Compound, Space group, Theory, Voigt–Reuss–Hill shear modulus [GPa], Hill-averaged Young's modulus [GPa], Maximum zone-centre phonon frequency ω_max of the modelled cell [cm^-1], Energy relative to the composition-weighted average of AgGaTe2 and AgInTe2 in their P-4m2 forms [meV/atom], VRH Poisson's ratio, Aggregate compressional wave velocity V_P [km s⁻¹]
Ag3InGa2Te6, C2, SevenNet-0 (machine-learned potential), 10.73, 29.36, 179.6, 0.133, 0.368, 3.015